First-principles data

Formula, Case, Functional, Remark, Result
otherwise H-terminated Si(001)-2×1, "band of the antisymmetric B-H stretch of BH2 bonded to Ge and Si (one mode per cell) at the reacting site after the step B2H6(g) → BH3* + BH3(g) (at the two atoms of one dimer (bare Si and bare Ge)), lateral cell size 2.4 nm²", rev-vdW-DF2, the product may have lower forms, average length of the stretching bonds 1.203 Å
"slab model of the monoclinic ZrO2 (110) surface (P21/c, free-standing, 8 cation layers)", NH3 uptake: 3 per 39 Å² per face, one-shot HSE06 on r2SCAN+rVV10 orbitals and geometries, not checked against measurements; some molecules are loosely bound and turn easily; sensitive to the arrangement of H, "ionisation energy change ΔIE from the bare film (bulk band-edge reference, two-face average) -0.53 eV"
amorphous SiO2 surface bearing 4.1 OH groups per nm², "bis(ethylcyclopentadienyl)ruthenium adsorbed on a full inhibitor layer of benzotriazole (bound by benzotriazole + OH* → C6H4N3* + H2O; 2.1 per nm²), less one molecule per cell,, 10 Pa gas pressure, 1.45 nm² cell", transition-state theory on rev-vdW-DF2//r2SCAN+rVV10, not checked against measurements; a better pose may have been missed; one patch of a glass that a learned potential made; the reference layer relaxed to a lower form; the slab has a lower form; with estimated vibrations, "base-10 logarithm of the equilibrium fractional coverage of the intact adsorbate at 250 °C, without reactions -7.5"
vacant O site near the junction of Si4O5N2 with the (001) surface of Si, "d = 4.3 Å from interface 1 into a-Si4O5N2, local coordination 2 × Si", hybrid DFT (HSE06), one site in one model, "integrated spin density in charge state +1 1 μ_B; minimum Si–Si distance across the vacancy (q = +1) 4.02 Å; maximum on-site spin moment from Hirshfeld partitioning, on Si, charge state +1 0.62 μ_B"
isolated neutral Mn–Zr atom pair, "pair energy minus the sum of the isolated-atom energies, lowest state found", scalar-relativistic Hartree-Fock, not checked against measurements, interaction energy at a separation of 2 Å 3.264 eV
"surface reaction CH3C(CH3)NCHCH_ads → CH3CCH3_ads + CHCHN_ads on NiSi2(111), Si termination", -, harmonic transition-state theory on r2SCAN+rVV10//rev-vdW-DF2, the same calculation in rev-vdW-DF2 missed its lab check on barriers, "base-10 logarithm of the forward reaction rate constant in s⁻¹ at 200 °C 7.4; base-10 logarithm of the forward reaction rate constant in s⁻¹ at 300 °C 8.6; base-10 logarithm of the forward reaction rate constant in s⁻¹ at 400 °C 9.4; log10(k_rev/s⁻¹) at 300 °C, per site at unit coverages 10.9"
"HfO2:(Sc,F) in the polar Pca2₁ phase, 3.12% cation-site Sc and 1.56% anion-site F", "stress-free, single Hf31ScO63F special quasirandom structure, lowest-barrier path found without constraints for polarization reversal in 32 formula units", r2SCAN+rVV10, not checked against measurements, ferroelectric switching energy barrier 59.1 meV per formula unit
the gas-phase dissociative ionization e⁻ + SiF3(OSiMe3) → SiF2(OSiMe3) + F⁺ + 2 e⁻, -, ωB97M-V//ωB97X-D3(BJ), not checked against measurements, thermodynamic threshold energy at 0 K 24.52 eV